Simulation summary

compound & theory & result \\
\hline
conversion of Al(CH$_{3}$CH(CH$_{2}$)CH$_{3}$)3 and Ta(CH$_{3}$)$_{3}$Cl$_{2}$ into Al(CH$_{3}$CH(CH$_{2}$)CH$_{3}$)3Cl and Ta(CH$_{3}$)$_{3}$Cl (all adsorbed) on the aluminum-terminated (110) face of Al$_{3}$Ta & rev-vdW-DF2 & tantalum-chlorine distance in the activated complex (bond being broken) 3.07 angstrom; r(Al···Cl) of the newly forming bond in the transition structure 3.81 angstrom; TS imaginary mode frequency with a frozen slab (absolute value) 66 cm^-1; net charge on the adsorbate at the saddle point (Bader partitioning) -2.28 e; ZPE difference between transition state and initial state 0.06 eV \\
the reaction Ta(CH3)Cl* → Ta(CH3)* + Cl* on Si-terminated TaSi2(10-12) & rev-vdW-DF2 & tantalum-chlorine distance in the activated complex (bond being broken) 3.46 angstrom; TS imaginary mode frequency with a frozen slab (absolute value) 61 cm^-1; net charge on the adsorbate at the saddle point (Bader partitioning) 0.12 e; ZPE difference between transition state and initial state -0.05 eV \\